Computed values

When a W3HfC4(010) slab [C2/m, No. 12] (7.8 Å film) is calculated with r²SCAN, the mean distance to the nearest neighbour is 2.065 Å, the distance between the film's outermost nuclei is 6.396 Å and the shortest distance between two atoms is 1.991 Å.
We ran GGA-PBEsol on SnPdGd [P-62m, No. 189] and found that its largest spin moment on one atom is 7.002 μB.
We ran GGA-PBEsol on Ga6Ti10N [P-31m, No. 162] and found that its formation energy is -0.7 eV/atom.
We ran HSE on InPd2Ti2Sb [Fdd2, No. 43] and found that its calculated widest gap near the Fermi level is 0.748 eV and its calculated gap between filled and empty levels is 0.748 eV.